First-principles data

formula, symmetry, theory, calculated band gap [eV]
In3AlSb2As2, R3m, BEEF-vdW, 0.0